formula	system	method	remark	log10 of the uptake rate ratio of W(110) to Si3N4 at 150 °C	log10 of the uptake rate ratio of W(110) to Si3N4 at 250 °C	log10 of the uptake rate ratio of W(110) to Si3N4 at 350 °C
bare W(110) versus amorphous Si3N4 with 4.3 NH2 and 4.3 NH per nm²	initial uptake of dicarbonyl(methylcyclopentadienyl)(nitrosyl)molybdenum after the inhibitor bis(dimethylamino)dimethylsilane (100 Pa; a full layer wherever it stays), P_prec = 10 Pa	transition-state theory on rev-vdW-DF2//r2SCAN+rVV10 (no better than guessing on published processes)	this method missed its lab check on sticking probabilities; first steps on ideal surfaces, not a film's selectivity; one patch of a glass that a learned potential made; the slab has a lower form; this approach missed its lab check on selectivity; uptake on W(110) is rough	7.4	5.3	3.9